Crystal; Symmetry; Theory; net spin moment [μB/atom]
LiPdGe; P6₃/mmc; DFT-r2SCAN; 0.00
SrIn4O6; Cmcm; DFT-r2SCAN; 0.00